Calculated properties

Formula & Space group & Theory & Remark & Result \\
\hline
Mo2TaTi & Pmmm, orthorhombic & DFT-PBEsol & - & Poisson's ratio (Hill) 0.372; polycrystalline longitudinal elastic wave velocity v_l 5.177 km s⁻¹; S-wave velocity of the polycrystalline material 2.339 km s⁻¹; elastic-constant Debye temperature T_D 312.4 K \\
ordered ZnTe0.75Se0.25 & Cm, monoclinic & DFT (r2SCAN) & - & Poisson's ratio (Hill) 0.245; polycrystalline longitudinal elastic wave velocity v_l 2.437 km s⁻¹; S-wave velocity of the polycrystalline material 1.416 km s⁻¹; elastic-constant Debye temperature T_D 149.6 K \\
Zr3NbN4 & Pm-3m & DFT-PBEsol & - & Poisson's ratio (Hill) 0.263; polycrystalline longitudinal elastic wave velocity v_l 8.053 km s⁻¹; S-wave velocity of the polycrystalline material 4.566 km s⁻¹; elastic-constant Debye temperature T_D 670.3 K \\
Fr2I6KSc & Fm-3m, cubic & DFT-PBEsol & - & Poisson's ratio (Hill) 0.358 \\
Ba2GaTaO6 & Fm-3m & DFT-PBEsol & - & Poisson's ratio (Hill) 0.274; polycrystalline longitudinal elastic wave velocity v_l 6.035 km s⁻¹; S-wave velocity of the polycrystalline material 3.370 km s⁻¹; elastic-constant Debye temperature T_D 475.5 K \\
AlO6ScSr2 & Fm-3m, cubic & DFT-PBEsol & - & Poisson's ratio (Hill) 0.307; polycrystalline longitudinal elastic wave velocity v_l 7.048 km s⁻¹; S-wave velocity of the polycrystalline material 3.717 km s⁻¹; elastic-constant Debye temperature T_D 538.8 K \\
Ni4YbZn & F-43m, cubic & DFT-PBEsol & - & Poisson's ratio (Hill) 0.309; polycrystalline longitudinal elastic wave velocity v_l 4.875 km s⁻¹; S-wave velocity of the polycrystalline material 2.561 km s⁻¹; elastic-constant Debye temperature T_D 363.2 K \\
Mo6OSn2 & Fm-3m, cubic & DFT-PBEsol & - & Poisson's ratio (Hill) 0.398; polycrystalline longitudinal elastic wave velocity v_l 5.290 km s⁻¹; S-wave velocity of the polycrystalline material 2.175 km s⁻¹; elastic-constant Debye temperature T_D 295.6 K \\
AlAuTi & F-43m, cubic & DFT (LDA) & - & Poisson's ratio (Hill) 0.308; polycrystalline longitudinal elastic wave velocity v_l 5.147 km s⁻¹; S-wave velocity of the polycrystalline material 2.710 km s⁻¹; elastic-constant Debye temperature T_D 344.7 K \\
Al2PtRh & Pmmm, orthorhombic & DFT-PBEsol & - & Poisson's ratio (Hill) 0.343; polycrystalline longitudinal elastic wave velocity v_l 5.359 km s⁻¹; S-wave velocity of the polycrystalline material 2.623 km s⁻¹; elastic-constant Debye temperature T_D 366.3 K \\
V6Mn4CoPd & I4/mmm & DFT (r2SCAN) & doubtful & Poisson's ratio (Hill) 0.211; polycrystalline longitudinal elastic wave velocity v_l 5.262 km s⁻¹; S-wave velocity of the polycrystalline material 3.185 km s⁻¹; elastic-constant Debye temperature T_D 439.9 K \\
Heusler HfRu2Sn & Fm-3m, cubic & DFT (r2SCAN) & - & Poisson's ratio (Hill) 0.265; polycrystalline longitudinal elastic wave velocity v_l 5.506 km s⁻¹; S-wave velocity of the polycrystalline material 3.115 km s⁻¹; elastic-constant Debye temperature T_D 406.1 K \\